{"formula": "ErPuI6", "sg": "R-3", "xc": "r²SCAN+rVV10", "remark": "4f levels left out", "calculated energy band gap [eV]": 1.01}
{"formula": "La2ZnIn", "sg": "Pmm2", "xc": "r²SCAN", "calculated energy band gap [eV]": 0.00}
{"formula": "VO3H", "sg": "P2_1/m", "xc": "HSE", "calculated energy band gap [eV]": 3.45}
{"formula": "K2(O2)Cl2", "sg": "P-3m1", "xc": "HSE", "calculated energy band gap [eV]": 3.67}
{"formula": "ordered Cd0.75Zn0.25S", "sg": "P-43m", "xc": "HSE", "calculated energy band gap [eV]": 2.33}
{"formula": "Rb2BaLaF8", "sg": "I-4m2", "xc": "r²SCAN", "calculated energy band gap [eV]": 0.00}
{"formula": "C7H9Br4NTi", "sg": "Aea2", "xc": "r²SCAN+rVV10", "calculated energy band gap [eV]": 2.43}
{"formula": "KPuTe4", "sg": "P4/nbm", "xc": "HSE", "calculated energy band gap [eV]": 1.16}